Simulation summary

Compound	Symmetry	System	Functional	Remark	Result
clean Mo(110)	-	TiCl4 adsorbed, 1.12 nm² cell, gas at 10 Pa	transition-state theory on optB88-vdW//r2SCAN+rVV10	not checked against measurements; the adsorbed molecule has a nearly broken bond	log₁₀ of the equilibrium fractional surface coverage of the undissociated molecule at 250 °C, reactions excluded 0.0
amorphous In-Ga-Zn oxide (In:Ga:Zn = 4:1:1)	-	Ga atom (neighbours O at 1.81, 1.82, 1.85 and 1.86 Å; nearest metal In at 3.02 Å; 2.65 Å from the defect) at interstitial H (charge +1; as a hydroxyl; nearest metals Zn at 2.5 Å, In at 2.6 Å, Ga at 2.6 Å, In at 2.7 Å and In at 3.0 Å)	LAK on r2SCAN geometries	such values missed their lab check; a learned potential made the glass	⁷¹Ga quadrupole coupling constant (C_Q) 17.4 MHz; quadrupole asymmetry parameter η 0.74
α-cristobalite SiO2(101) with 4.9 F per nm²	-	etch step (*O)2SiF2 + FNO(g) → (*O)SiF3 + *ONO (FNO breaking the Si-O back bond; once the site has reacted with 1 HF), 1.63 nm² cell	rev-vdW-DF2//r2SCAN+rVV10	not checked against measurements	energy change on adsorption of the intact reactant (negative if bound) -0.15 eV; product energy minus the sum of the isolated reactant energies -0.17 eV; E(product) − E(separated reactants) at the best site found -0.28 eV
interstitial H near the interface of a-SiO₂ on a-InGaZnO₄ (interface model 2)	-	0.9 Å into the amorphous SiO2 from interface 2, bonded to 1 O at charge +1, bonded to 1 Zn at charge -1	r2SCAN	one site in one model; a metastable level in HSE06; the same calculation in HSE06 missed its lab check	(0/-1) charge transition level above the VBM of amorphous InGaZnO₄ 0.79 eV
InGaZnO₄ quenched into the amorphous state at 3 K ps⁻¹	-	O atom (bonded to 1 In and 2 Ga at 1.84 to 2.19 Å), defect-free, quenched sample 2	HSE06 on r2SCAN geometries	such values missed their lab check; a learned potential made the glass	¹⁷O C_Q 5.54 MHz
2H-WSe₂	P6₃/mmc, no. 194	interstitial Al atom	HSE06	a lower state may be missing; a charge may not be stable; this method missed its lab check	ε(3+/2+) − Ev 0.02 eV; Ec − ε(3+/2+) 1.50 eV
amorphous gallium-zinc oxide (2:1 Ga:Zn)	-	Ga atom (with a share of the trapped electrons; neighbours O at 1.90, 1.98, 2.03 and 2.18 Å; nearest metal Ga at 2.53 Å; 1.55 Å from the defect) at an O vacancy holding one H (charge -1; as H on metal; the missing O was bonded to 3 Ga; nearest metals Ga at 1.4 Å, Ga at 1.6 Å, Ga at 2.2 Å, Ga at 3.4 Å and Zn at 3.4 Å)	r2SCAN	not checked against measurements; a learned potential made the glass; metals trap two of the electrons, and in HSE06 such forms are almost never as stable as charge +1; without the cell's charged background, about 0.2 eV higher per unit of positive charge; with the core hole its sign may differ	ΔEB(Ga 1s, initial state) with respect to the pristine-film Ga average 0.01 eV; ΔEB(Ga 1s, initial state) with respect to the same site in the defect-free cell 0.04 eV
gas-phase reaction BMe2(NEtMe) → BMe2 + NEtMe	-	-	a collision-limit estimate on ωB97M-V//PBE0-D3(BJ)	not checked against measurements	upper-bound log10 k(p→∞) at 200 °C, with k in s⁻¹ -36.7; upper-bound log10 k(p→∞) at 300 °C, with k in s⁻¹ -26.7; upper-bound log10 k(p→∞) at 400 °C, with k in s⁻¹ -19.7